Computed values

Task: estimate the r2SCAN meta-GGA result for the (110) face of CaScO(AsO₄) (space group C2/c) (top layer O, then CaOAs, from the bulk band edges).
Answer: electron affinity 3.55 eV

Task: estimate the r2SCAN meta-GGA result for the (101) face of HfZrMnRh (space group P4mm) (top layer Mn, then Hf).
Answer: work function φ 3.95 eV

Task: estimate the DD-RSH-CAM result for a lithium-on-calcium substitution (Li_Ca) in CaMg₃GeN₄ (space group Cm) (remark: further charges may be stable).
Answer: (0/-1) level relative to the valence band maximum 0.94 eV and (0/-1) level's depth below the conduction band minimum 1.96 eV

Task: estimate the r²SCAN with HSE06 band edges result for a vacancy on the strontium sublattice (V_Sr) in SrCrO₄ (space group I4₁/a) (at the chemical potential limit most favorable to the defect).
Answer: defect formation energy of the +2 charge state for E_F at the valence band edge 2.10 eV, defect formation energy of the 0 charge state for E_F at the valence band edge 4.61 eV and defect formation energy of the -2 charge state for E_F at the valence band edge 7.32 eV

Task: estimate the r²SCAN+rVV10 result for Sr2Ni (space group C2/m).
Answer: distance between nearest nickel atoms 2.32 angstrom and Sr–Ni nearest-neighbor distance 2.94 angstrom

Task: estimate the r2SCAN meta-GGA result for the (100) face of Fe₅CoGe₆ (space group P2/m) (top layer 0.5 Ge (out of FeGe₃), then half a layer of FeCo, FeGe₂.₅ (out of FeGe₃) and 2 Fe).
Answer: work function φ 4.60 eV

Task: estimate the r²SCAN+rVV10 with HSE06 band edges result for an aluminum-on-magnesium substitution (Al_Mg) in Mg₂CdTe₃ (space group Cc) (4a site (0, 0.08, 0), most favorable growth conditions for the defect).
Answer: energy of defect formation with the Fermi level at the gap centre 0.07 eV

Q: What does r2SCAN meta-GGA give for a substitutionally disordered alloy of Ca₀.₂₅Ba₀.₇₅MoO₄ (space group I4₁/a)?
A: The average barium–oxygen nearest-neighbour (NN) separation is 2.75 angstrom and the average calcium–oxygen nearest-neighbour (NN) separation is 2.55 angstrom.

Task: estimate the r²SCAN with HSE06 band edges result for a magnesium-on-scandium substitution (Mg_Sc) in Sc₂S₃ (space group C2/m) (Wyckoff 2d, x = 0, y = 0.5, z = 0.5).
Answer: (0/-1) level relative to the valence band maximum 0.02 eV and (0/-1) level's depth below the conduction band minimum 1.90 eV

Task: estimate the r2SCAN meta-GGA result for a neutral F vacancy in SrAgTeF (space group P4/nmm) (F-rich).
Answer: E_f (unrelaxed) 6.68 eV and change in total magnetic moment 1 μ_B

Task: estimate the r²SCAN+rVV10 with HSE06 band edges result for a tellurium-on-silicon antisite (Te_Si) in Ag₂CdSiTe₄ (space group I4̄2m).
Answer: N_unpaired (q = +1) 1, N_unpaired (q = 0) 0.00 and N_unpaired (q = -1) 1

Q: What does r2SCAN meta-GGA give for a hole trapped by its own lattice distortion in La₂W₂O₉ (space group P1̄)?
A: The self-trapping energy is 0.83 eV, the energy level above the valence band maximum is 2.24 eV, the strain energy of the distorted lattice is 1.41 eV and the activation energy for hopping is 0.55 eV.

Task: estimate the r²SCAN+U result for the (100) face of Ba₂MnTeO₆ (space group Fm3̄m) (top layer half a layer of Ba, then O).
Answer: Δz of surface Ba (positive away from the slab center) -0.25 angstrom

Q: What does r2SCAN meta-GGA give for the (001) face of K₆Ti₂O₇ (space group P2₁/c) (top layer O, then K and TiO)?
A: The position of filled surface states above the valence band edge is 0.63 eV, the E_CBM − E_SS (lowest unoccupied surface state) is 0.22 eV and the direction-averaged surface stress (tensile positive) is 0.3 N/m.

Q: What does HSE06 hybrid DFT give for a molybdenum-on-gallium substitution (Mo_Ga) in beta-Ga₂O₃ (Wyckoff position 4i (0.09, 0, 0.29)) (remark: further charges may be stable)?
A: The zero-phonon line for electron capture in charge state +3 is 2.49 eV, the Franck–Condon relaxation energy on electron trapping by the +3 charge state is 1.13 eV, the mean phonon energy E_ph for capture of an electron by the +3 charge state is 89 meV, the lower bound to the Huang-Rhys S factor for electron capture at a centre in charge state +3 is 12.7, the classical electron capture barrier for charge state +3 is 0.41 eV and the vertical emission energy for radiative electron capture by the +3 state is 1.35 eV.

Task: estimate the HSE06 hybrid DFT result for the (010) face of Sr₃Se₂S (space group Immm) (top layer Sr₃Se₂S, then Sr₃Se₂S, from the bulk band edges).
Answer: electron affinity 1.92 eV